{"compound": "amorphous ternary oxide containing indium and zinc in a mole ratio of 1 to 5", "system": "O atom (neighbours Zn at 1.93 Å (which has 4 O), Zn at 1.95 Å (4 O), Zn at 1.99 Å (4 O), Zn at 2.04 Å (3 O); 2.34 Å from the defect) at an O vacancy holding one H (charge -1; as H on metal; the missing O was bonded to 1 In and 3 Zn; nearest metals Zn at 1.6 Å, Zn at 1.9 Å, In at 2.1 Å, Zn at 2.5 Å and Zn at 3.1 Å)", "method": "LAK ΔSCF on r2SCAN geometries", "remark": "not checked against measurements; a learned potential made the glass; it may ionize in a larger cell; metals trap two of the electrons, and in HSE06 such forms are almost never as stable as charge +1; without the cell's charged background, about 0.2 eV higher per unit of positive charge", "O 1s core-level shift (CLS) from the mean O binding energy in the pristine film [eV]": -0.07}